cubic intermetallic MnFe2In (Fm-3m, no. 225)
functional: DFT (LDA)
average DOS within approximately ±0.2 eV of the Fermi level: 0.644 states/eV per atom
Fermi-surface average of v_F: 1.644 10⁵ m/s
spin polarization near E_F: 76.51 %
maximum atom-resolved spin moment: 2.508 μ_B

orthorhombic intermetallic Mo3Al5 (Fmm2, no. 42), lattice fixed to that of Ti3Al5
functional: DFT-HSE06
average DOS within approximately ±0.2 eV of the Fermi level: 0.307 states/eV per atom

Ti2AlN (P63/mmc), +1% biaxial strain in the (0001) plane
functional: r²SCAN+D3(BJ)
average DOS within approximately ±0.2 eV of the Fermi level: 0.446 states/eV per atom
energy relative to the unstrained structure: 2.803 meV atom⁻¹
average in-plane stress (tensile positive): 3.518 GPa

tetragonal intermetallic SrPdAl3 (I4mm, no. 107), [001]–[110] shear strain: +3.38%
functional: DFT-PBEsol
average DOS within approximately ±0.2 eV of the Fermi level: 0.459 states/eV per atom
energy relative to the unstrained structure: 2.891 meV atom⁻¹
τ: 1.373 GPa